| compound | symmetry | case | functional | remark | result |
|---|---|---|---|---|---|
| tetragonal Ti2CN | I4_1/amd | O bound to the C vacancy, O-Ti coordination number 6, one N leaves its site to form the antisite N_C, incl. vacancy formation, μ_O from O2(g), μ_C from the pure element | RPBE on rescaled r2SCAN geometries | not checked against measurements | dissolution energy neglecting zero-point vibrations -3.16 eV; ZPE-corrected solution energy (ZPE from r2SCAN) -3.13 eV |
| Pt interstitial in a-Ta2N | - | starting positions at the largest voids, after relaxation, mean over sites | r2SCAN | not checked against measurements; a learned potential made the glass; an estimate, as the glass settled further at some sites | insertion energy relative to bulk Pt -0.84 eV |
| Nb4N3 | I4/mmm | Re on Nb's site, the lowest of the inequivalent sites | optB86b-vdW on r2SCAN geometries | not checked against measurements | solution energy of Re relative to bulk Re and bulk Nb 2.08 eV |
| Mg atom added to borophosphosilicate glass (3 B : 2 P : 14 Si) | - | q = +2, EF = Eg/2 above the VBM, average of the lowest-energy sites of all cells | HSE06 on r2SCAN geometries | not checked against measurements; the glass is a bond-switching model | incorporation energy relative to an isolated Mg atom -3.19 eV |
| In interstitial in a-In2O3 | - | q = +3, EF = Eg/2 above the VBM, average of the lowest-energy sites of all cells | PBEsol on r2SCAN geometries | not checked against measurements; a learned potential made the glass; the glass settled further in some cells | insertion energy relative to bulk In -4.08 eV; incorporation energy relative to an isolated In atom -6.80 eV |
| cubic ruthenium monosilicide (RuSi) | Pm-3m | interstitial Cr (Cr_{i}) | RPBE on r2SCAN geometries | not checked against measurements; it pushes an atom of Si off its site | heat of solution of Cr from bulk chromium 6.25 eV |
| cubic hafnium carbide (HfC) | Fm-3m | interstitial Cl (Cl_{i}), energetically most favorable site, Cl supplied by HCl precursor, H2 given off | PBEsol on rescaled r2SCAN geometries | not checked against measurements | dissolution energy neglecting zero-point vibrations 5.18 eV; ZPE-corrected solution energy (ZPE from r2SCAN) 5.19 eV |
| hexagonal molybdenum phosphide (MoP) | P-6m2 | N bound to the P vacancy, nitrogen absorbed from gaseous N2 at a site bordered by 6 Mo, counting the cost of creating the vacancy by moving one P to its elemental phase | r2SCAN+rVV10 on rescaled r2SCAN geometries | not checked against measurements | dissolution energy neglecting zero-point vibrations 2.05 eV; ZPE-corrected solution energy (ZPE from r2SCAN) 2.03 eV |
| orthorhombic titanium disilicide (TiSi2) | Fddd | substitutional Bi impurity at the Ti site (Bi_{Ti}) | PBEsol on r2SCAN geometries | not checked against measurements | solution energy of Bi relative to bulk Bi and bulk Ti 5.93 eV |
| one additional Ir atom in normal-density a-SiO2 (bond-switching model) | - | q = +2, EF = Eg/2 above the VBM, average of the lowest-energy sites of all cells | PBEsol on r2SCAN geometries | not checked against measurements; the glass is a bond-switching model | insertion energy relative to bulk Ir 7.88 eV; incorporation energy relative to an isolated Ir atom -0.50 eV |
| amorphous Si40O70 (SiOₓ, x = 1.75) | - | one N2 molecule, most stable location in one simulation box, center-to-nearest-atom distance in undisturbed glass: 3.4 Å, shortest contact: N···O 3.31 Å | PBE0-D3(BJ) on r2SCAN+rVV10 geometries | not checked against measurements; the glass is a bond-switching model | E(host + dissolved gas) − E(host) − E(free gas) -0.32 eV |
| Ni interstitial in a-Si2N2O | - | charge state 0, averaged over the lowest-energy site in each cell | HSE06 on r2SCAN geometries | not checked against measurements; a learned potential made the glass | incorporation energy relative to an isolated Ni atom -2.28 eV |